Simulation summary

compound, space group, system, method, walk-off angle along the optimal phase-matching direction at 1064 nm [deg], birefringence value (Δn) at λ = 1064 nm, shortest phase-matched second-harmonic wavelength [nm]
Lu2C3N6, "R32, rhombohedral", wavelength: 1064, "crystal optics for second-harmonic generation (r2SCAN+rVV10's bands, shifted to HSE06's gap)", 6.4, 0.535, 257